{"formula": "a parallel bilayer of BN in Ab Bc stacking", "case": "under a vertical pressure of 8 GPa, sites lettered from the bottom, anions in capitals", "xc": "optB86b-vdW", "remark": "not checked against measurements; sensitive to the choice of valence shells", "interlayer spacing between the facing atomic planes [Å]": 2.889}
{"formula": "bilayer van der Waals heterostructure of SnS₂ on GaSe with parallel AbbA BcA stacking", "case": "registry given bottom first, anions in caps, strained to a shared lattice constant a", "xc": "rev-vdW-DF2", "remark": "not checked against measurements; sensitive to the choice of valence shells", "interlayer spacing between the facing atomic planes [Å]": 3.058}
{"formula": "an antiparallel bilayer of SnSe2 in AbC AcB stacking", "case": "at -2% biaxial strain, sites lettered from the bottom, anions in capitals", "xc": "optB86b-vdW", "remark": "not checked against measurements; sensitive to the choice of valence shells", "interlayer spacing between the facing atomic planes [Å]": 2.980}
{"formula": "parallel bilayer of GaS on H-MoTe2 in AbA BccB stacking", "case": "registry given bottom first, anions in caps, strained to a shared lattice constant a", "xc": "LDA", "remark": "not checked against measurements", "interlayer spacing between the facing atomic planes [Å]": 3.146, "electrostatic potential step (vacuum above minus below) [mV]": -38.7, "interlayer shear mode of rigid layers [cm-1]": 18.9, "interlayer breathing mode of rigid layers [cm-1]": 28.0}